First-principles data

## ordered PbS<sub>0.5</sub>Se<sub>0.25</sub>Te<sub>0.25</sub> (P4mm, tetragonal), uniaxial strain ∥ [100]: +1.5%
r2SCAN+SOC results
energy relative to the unstrained cell: 1.055 meV/atom
uniaxial stress, positive in tension: 0.754 GPa

## Ga<sub>3</sub>Al<sub>2</sub>Bi<sub>3</sub>Sb<sub>2</sub> (C2, monoclinic), under biaxial strain of +0.8% in the (001) plane
DFT (PBEsol) results
energy relative to the unstrained cell: 0.899 meV/atom
mean in-plane stress, positive in tension: 0.608 GPa

## ordered BaZr<sub>0.5</sub>Ti<sub>0.5</sub>O<sub>3</sub> (Fm-3m, cubic), uniaxial strain ∥ [111]: -1.5%
DFT (PBEsol) results
energy relative to the unstrained cell: 2.459 meV/atom
uniaxial stress, positive in tension: -3.906 GPa

## ordered Sc<sub>0.5</sub>In<sub>0.25</sub>Ga<sub>0.25</sub>N (Cmmm, orthorhombic), under biaxial strain of +3.6% in the (100) plane
DFT (r2SCAN) results
energy relative to the unstrained cell: 38.32 meV/atom
mean in-plane stress, positive in tension: 14.51 GPa

## zinc-blende CdS, shear strain of +6.75% between the [001] and [110] directions
SCAN+rVV10 results
energy relative to the unstrained cell: 9.185 meV/atom
shear stress: 1.696 GPa

## ordered Mg<sub>0.5</sub>Zn<sub>0.5</sub>O (P-4m2, tetragonal), (001)-plane biaxial strain: -4.5%, cell clamped out of plane
rigid-ion Morse (force field) results
energy relative to the unstrained cell: 47.52 meV/atom
mean in-plane stress, positive in tension: -15.84 GPa

## Ga3PAs2 (P3m1), +1.5% uniaxial strain along [0001]
GFN1-xTB (tight binding) results
energy relative to the unstrained cell: 1.681 meV/atom
uniaxial stress, positive in tension: 1.524 GPa

## K<sub>2</sub>CaSn<sub>2</sub>S<sub>4</sub> (C2/m, monoclinic), under biaxial strain of +3.6% in the (100) plane
DFT (PBEsol) results
energy relative to the unstrained cell: 6.802 meV/atom
mean in-plane stress, positive in tension: 0.950 GPa

## Al<sub>5</sub>N<sub>2</sub>P<sub>3</sub> (R3m, rhombohedral), uniaxial strain ∥ [11-20]: -2.4%
DFT (r2SCAN) results
energy relative to the unstrained cell: 4.644 meV/atom
uniaxial stress, positive in tension: -3.913 GPa

## CaMg<sub>5</sub>As<sub>4</sub> (P-3m1, trigonal), (10-10)-plane biaxial strain: -4.5%, cell clamped out of plane
optB88-vdW results
energy relative to the unstrained cell: 39.17 meV/atom
mean in-plane stress, positive in tension: -6.845 GPa

## trigonal RbScGeCl6 (P312, trigonal), ε_biax = -0.75% in the (10-10) plane
r2SCAN+rVV10 results
energy relative to the unstrained cell: 0.157 meV/atom
mean in-plane stress, positive in tension: -0.113 GPa

## LaAuSe<sub>2</sub> (Pnnm, orthorhombic), under biaxial strain of -1.5% in the (010) plane
DFT (r2SCAN) results
energy relative to the unstrained cell: 1.371 meV/atom
mean in-plane stress, positive in tension: -0.513 GPa